At the DFT-PBEsol level, the orthorhombic PtNiSi2 (100) surface (space group Pmn21) (film 5.2 angstroms in thickness) shows a N(E) within ~0.2 eV of EF of 0.436 states/eV per atom.